At the mBEEF level, the (100) surface of Rb2PdSSe (space group Imm2) (3.7 Å film) shows an ionisation energy of 3.85 eV.